Simulation summary

Interstitial H in zinc-blende GaAs (space group F-43m) (charge +1) was studied in DFT-PBEsol (remark: from a small supercell, whose images affect the defect strongly; rough, as an atom is too loosely held to be harmonic), where its H–As stretching force constant for the nearest As atom equals 12.3 eV/Å², its H–Ga stretching force constant for the nearest Ga atom equals 1.4 eV/Å², its H–Ga stretching force constant for the 2nd to 4th nearest Ga atoms equals 0.2 eV/Å² and its H–As stretching force constant for the 2nd to 4th nearest As atoms equals 0.4 eV/Å².